The adsorbed product of the step O-WF5* + H2O2 → O-WF4(OOH)* + HF (earlier: WF6 binds at O-H and loses F as HF) on α-cristobalite SiO2(101) with 4.9 single silanols per nm² (coverage 0.61 per nm²) was studied in r2SCAN on r2SCAN+rVV10 geometries (remark: the product may have lower forms), where its shift of the vacuum level by the adsorbate (relative to the adsorbate-free surface) equals 0.48 eV.

Reacted GaMe3 (split into CH3Ga (on Ga and N) and 2 × CH3 (on Ga)) on pristine GaN(10-10) (coverage 1.01 per nm²) was studied in r2SCAN on r2SCAN+rVV10 geometries (remark: other products may be lower), where its shift of the vacuum level by the adsorbate (relative to the adsorbate-free surface) equals -0.48 eV.